Simulation summary

formula; space group; method; result
tetragonal Pd6Au2CdAg3; I4mm, no. 107; PBEsol; "elastic constant C33 192.2 GPa; elastic constant C44 79.52 GPa; Poisson's ratio (Hill average) 0.375; longitudinal speed of sound in a polycrystal 4.153 km/s; transverse speed of sound in a polycrystal 1.859 km/s; elastic Debye temperature 249.2 K"
TaW2Ru2; I4/mmm; PBEsol; "elastic constant C33 283.0 GPa; elastic constant C44 93.60 GPa; Drude plasma energy (mean over directions) 4.192 eV; Drude plasma energy (in the basal plane) 4.674 eV; Drude plasma energy (along c) 3.005 eV; resistivity times mean free path, ρλ (mean over directions) 9.102 10⁻¹⁶ Ω m²"
tetragonal SrAgCuSi2; I-4m2, no. 119; PBEsol; "elastic constant C33 158.9 GPa; elastic constant C44 60.76 GPa; Drude plasma energy (mean over directions) 5.528 eV; Drude plasma energy (in the basal plane) 5.170 eV; Drude plasma energy (along c) 6.183 eV; resistivity times mean free path, ρλ (mean over directions) 13.51 10⁻¹⁶ Ω m²"
rhombohedral LuRhF6; R-3, no. 148; PBEsol; "elastic constant C33 56.22 GPa; elastic constant C44 36.93 GPa; Poisson's ratio (Hill average) -0.027; longitudinal speed of sound in a polycrystal 2.756 km/s; transverse speed of sound in a polycrystal 1.974 km/s; elastic Debye temperature 258.2 K"
rhombohedral Zr3Te5Se; R3, no. 146; rVV10; "elastic constant C33 40.42 GPa; elastic constant C44 13.46 GPa; Poisson's ratio (Hill average) 0.229"
PdInO2; P63/mmc; PBEsol; "elastic constant C33 409.6 GPa; elastic constant C44 27.01 GPa; Poisson's ratio (Hill average) 0.359; longitudinal speed of sound in a polycrystal 5.165 km/s; transverse speed of sound in a polycrystal 2.420 km/s; elastic Debye temperature 337.7 K"
hexagonal Ti3MoN4; P-6m2, no. 187; HSE06; "elastic constant C33 868.5 GPa; elastic constant C44 176.3 GPa; Poisson's ratio (Hill average) 0.239; longitudinal speed of sound in a polycrystal 9.559 km/s; transverse speed of sound in a polycrystal 5.595 km/s; elastic Debye temperature 869.7 K"
trigonal IrCu4Al3; P3m1, no. 156; PBEsol; "elastic constant C33 255.6 GPa; elastic constant C44 40.98 GPa; Poisson's ratio (Hill average) 0.343; longitudinal speed of sound in a polycrystal 5.114 km/s; transverse speed of sound in a polycrystal 2.502 km/s; elastic Debye temperature 353.8 K"
trigonal Ta2Nb3WC6; P3m1, no. 156; PBEsol; "elastic constant C33 572.8 GPa; elastic constant C44 269.1 GPa; Poisson's ratio (Hill average) 0.234; longitudinal speed of sound in a polycrystal 7.441 km/s; transverse speed of sound in a polycrystal 4.387 km/s; elastic Debye temperature 653.7 K"
rhombohedral Ca3La2; R-3m, no. 166; PBEsol; "elastic constant C33 46.58 GPa; elastic constant C44 8.38 GPa; Poisson's ratio (Hill average) 0.297; longitudinal speed of sound in a polycrystal 3.180 km/s; transverse speed of sound in a polycrystal 1.709 km/s; elastic Debye temperature 169.1 K"
SrVAsO6; P312; PBEsol; "elastic constant C33 127.7 GPa; elastic constant C44 42.17 GPa; Poisson's ratio (Hill average) 0.319; longitudinal speed of sound in a polycrystal 6.188 km/s; transverse speed of sound in a polycrystal 3.192 km/s; elastic Debye temperature 457.2 K"
rhombohedral Ta4Mo; R-3m, no. 166; PBEsol; "elastic constant C33 337.3 GPa; elastic constant C44 81.76 GPa; Poisson's ratio (Hill average) 0.346; longitudinal speed of sound in a polycrystal 4.496 km/s; transverse speed of sound in a polycrystal 2.179 km/s; elastic Debye temperature 283.0 K"
NiCu3In2; P-3m1; PBEsol; "elastic constant C33 216.3 GPa; elastic constant C44 26.30 GPa; Poisson's ratio (Hill average) 0.391; longitudinal speed of sound in a polycrystal 4.315 km/s; transverse speed of sound in a polycrystal 1.828 km/s; elastic Debye temperature 254.5 K"
tetragonal Hf2GaBi3; P-4m2, no. 115; PBEsol; "elastic constant C33 168.9 GPa; elastic constant C44 50.15 GPa; Poisson's ratio (Hill average) 0.245; longitudinal speed of sound in a polycrystal 3.592 km/s; transverse speed of sound in a polycrystal 2.087 km/s; elastic Debye temperature 240.8 K"
tetragonal B2PAs; I-42d, no. 122; PBEsol; "elastic constant C33 310.1 GPa; elastic constant C44 168.2 GPa; Poisson's ratio (Hill average) 0.144; Vickers hardness (empirical estimate) 21.89 GPa; longitudinal speed of sound in a polycrystal 9.084 km/s; transverse speed of sound in a polycrystal 5.859 km/s"
chalcopyrite LiGaSe2; -; HISS; "elastic constant C33 61.10 GPa; elastic constant C44 31.91 GPa; highest zone-centre vibration of the computed cell 345.2 cm⁻¹; Poisson's ratio (Hill average) 0.287; longitudinal speed of sound in a polycrystal 4.080 km/s; transverse speed of sound in a polycrystal 2.231 km/s"
tetragonal LaPdZnGe2; I-4m2, no. 119; BEEF-vdW; "elastic constant C33 139.5 GPa; elastic constant C44 44.71 GPa; Poisson's ratio (Hill average) 0.288; longitudinal speed of sound in a polycrystal 4.323 km/s; transverse speed of sound in a polycrystal 2.359 km/s; elastic Debye temperature 288.4 K"
Sc2HfRu2; P-3m1; PBEsol; "elastic constant C33 144.1 GPa; elastic constant C44 52.99 GPa; Poisson's ratio (Hill average) 0.358; longitudinal speed of sound in a polycrystal 4.637 km/s; transverse speed of sound in a polycrystal 2.179 km/s; elastic Debye temperature 273.8 K"
tetragonal BePbN2; I-42d, no. 122; PBEsol; "elastic constant C33 207.2 GPa; elastic constant C44 109.6 GPa; Poisson's ratio (Hill average) 0.262; longitudinal speed of sound in a polycrystal 5.407 km/s; transverse speed of sound in a polycrystal 3.069 km/s; elastic Debye temperature 446.5 K"
tetragonal SrAgGa3; I4mm, no. 107; PBEsol; "elastic constant C33 102.0 GPa; elastic constant C44 32.18 GPa; Drude plasma energy (mean over directions) 6.049 eV; Drude plasma energy (in the basal plane) 6.304 eV; Drude plasma energy (along c) 5.503 eV; resistivity times mean free path, ρλ (mean over directions) 12.43 10⁻¹⁶ Ω m²"
hexagonal Hf2N2Se; P6_3/mmc, no. 194; LDA; "elastic constant C33 285.5 GPa; elastic constant C44 91.87 GPa; Poisson's ratio (Hill average) 0.303; longitudinal speed of sound in a polycrystal 5.213 km/s; transverse speed of sound in a polycrystal 2.770 km/s; elastic Debye temperature 379.7 K"
hexagonal CaMoB4; P6/mmm, no. 191; HSE06; "elastic constant C33 382.5 GPa; elastic constant C44 180.2 GPa; Poisson's ratio (Hill average) 0.128; longitudinal speed of sound in a polycrystal 9.763 km/s; transverse speed of sound in a polycrystal 6.375 km/s; elastic Debye temperature 968.1 K"
Hf2TiN2; R-3m; PBEsol; "elastic constant C33 384.6 GPa; elastic constant C44 111.9 GPa; Drude plasma energy (mean over directions) 2.388 eV; Drude plasma energy (in the basal plane) 2.119 eV; Drude plasma energy (along c) 2.850 eV; resistivity times mean free path, ρλ (mean over directions) 26.64 10⁻¹⁶ Ω m²"
Ba2SrAs2; P-3m1; PBEsol; "elastic constant C33 46.61 GPa; elastic constant C44 19.08 GPa; Poisson's ratio (Hill average) 0.327; longitudinal speed of sound in a polycrystal 3.267 km/s; transverse speed of sound in a polycrystal 1.656 km/s; elastic Debye temperature 168.6 K"
trigonal MgScPt2Ga2; P-3m1, no. 164; PBEsol; "elastic constant C33 135.2 GPa; elastic constant C44 34.70 GPa; Drude plasma energy (mean over directions) 6.143 eV; Drude plasma energy (in the basal plane) 6.169 eV; Drude plasma energy (along c) 6.091 eV; resistivity times mean free path, ρλ (mean over directions) 10.09 10⁻¹⁶ Ω m²"
tetragonal PtAl4Ge; P4/mmm, no. 123; HSE06; "elastic constant C33 115.9 GPa; elastic constant C44 76.65 GPa; Poisson's ratio (Hill average) 0.326; longitudinal speed of sound in a polycrystal 5.247 km/s; transverse speed of sound in a polycrystal 2.667 km/s; elastic Debye temperature 340.8 K"
tetragonal IrRh2Al3; P4/mmm, no. 123; PBEsol; "elastic constant C33 346.2 GPa; elastic constant C44 126.7 GPa; Poisson's ratio (Hill average) 0.284; longitudinal speed of sound in a polycrystal 6.110 km/s; transverse speed of sound in a polycrystal 3.358 km/s; elastic Debye temperature 471.6 K"
tetragonal RuRh2Ga3; P4/mmm, no. 123; PBEsol; "elastic constant C33 346.2 GPa; elastic constant C44 93.90 GPa; Drude plasma energy (mean over directions) 4.781 eV; Drude plasma energy (in the basal plane) 4.843 eV; Drude plasma energy (along c) 4.654 eV; resistivity times mean free path, ρλ (mean over directions) 15.80 10⁻¹⁶ Ω m²"
Rh2AgZn3; P4/mmm; HSE06; "elastic constant C33 199.0 GPa; elastic constant C44 71.24 GPa; Poisson's ratio (Hill average) 0.299; longitudinal speed of sound in a polycrystal 4.728 km/s; transverse speed of sound in a polycrystal 2.531 km/s; elastic Debye temperature 347.3 K"
Y3AuZn2; P-3m1; PBEsol; "elastic constant C33 126.2 GPa; elastic constant C44 29.71 GPa; Poisson's ratio (Hill average) 0.313; longitudinal speed of sound in a polycrystal 4.010 km/s; transverse speed of sound in a polycrystal 2.093 km/s; elastic Debye temperature 248.7 K"
tetragonal AgAlGeO4; I-4, no. 82; PBEsol; "elastic constant C33 91.85 GPa; elastic constant C44 29.55 GPa; Poisson's ratio (Hill average) 0.355; longitudinal speed of sound in a polycrystal 4.902 km/s; transverse speed of sound in a polycrystal 2.324 km/s; elastic Debye temperature 321.5 K"
tetragonal Hf3ScAg4; I4mm, no. 107; PBEsol; "elastic constant C33 154.9 GPa; elastic constant C44 79.76 GPa; Poisson's ratio (Hill average) 0.304; longitudinal speed of sound in a polycrystal 4.142 km/s; transverse speed of sound in a polycrystal 2.198 km/s; elastic Debye temperature 274.6 K"